1. pristine (100) surface of TiN, reaction [C5H8N]* + Ru(tmm)(CO)3 → [C5H8N]Ru(tmm)(CO)2* + CO (Ru(tmm)(CO)3 = tricarbonyl(trimethylenemethane)ruthenium) at a full inhibitor layer of pentanenitrile (bound by BuCN → C5H8N* + ½ H2; 2.8 per nm²), less one molecule per cell,, lateral cell area: 1.78 nm²: r2SCAN+rVV10 (remark: an unconfirmed saddle) reacting Ru-N distance at the transition state 2.92 Å, reacting Ru-C distance at the transition state 2.70 Å
2. (2×1)-reconstructed Si(100) with each dimer capped by one NH2 and one H (NH2 groups all on the same side of the row), reaction Ru(tmm)(CO)3 → Ru(tmm)(CO)2* + CO (Ru(tmm)(CO)3 = tricarbonyl(trimethylenemethane)ruthenium) at a full inhibitor layer of butanethiol (bound by BuSH + NH2* → C4H9S* + NH3; 3.4 per nm²), less one molecule per cell,, lateral cell area: 1.18 nm²: r2SCAN+rVV10 (remark: an unconfirmed saddle) reacting Ru-N distance at the transition state 2.83 Å, reacting Ru-C distance at the transition state 2.61 Å